Hf₅ReOs₄ [R3̄m, #166] by r2SCAN -> phonon-limited resistivity at 300 K 3.5 μΩ cm
K₃TaSeS₃ [R3m, #160] by r²SCAN+rVV10 -> shear modulus 9 GPa, Young's modulus 24 GPa
orthorhombic NiGe [Pnma, #62] by r2SCAN -> highest zone-centre line's slope with pressure 2.89 cm⁻¹ per GPa, highest zone-centre line's Grüneisen parameter 1.62, highest Raman-active line's slope with pressure 2.84 cm⁻¹ per GPa, least Grüneisen parameter of a zone-centre line above 50 cm⁻¹ 0.91, bulk modulus under hydrostatic pressure 155 GPa, highest vibration at Γ, without the longitudinal shift 278 cm⁻¹
Pb₂Lu₂O₇ [Fd3̄m, #227], temperature: 300 by Boltzmann equation in PET-MAD, on a structure that the potential relaxed and DFT didn't -> mean lattice thermal conductivity at 300 K by the Boltzmann equation in a learned potential 3.19 W/(m K), lattice thermal conductivity in its best direction at 300 K by the Boltzmann equation in a learned potential 3.19 W/(m K), lattice thermal conductivity in its worst direction at 300 K by the Boltzmann equation in a learned potential 3.19 W/(m K), ratio of the best direction's lattice thermal conductivity to the worst's at 300 K by the Boltzmann equation in a learned potential 1.00, mean lattice thermal conductivity with one isotope of each element at 300 K by the Boltzmann equation in a learned potential 3.19 W/(m K), mean width of the phonons, as a share of their frequency, at 300 K by the Boltzmann equation in a learned potential 4.44 %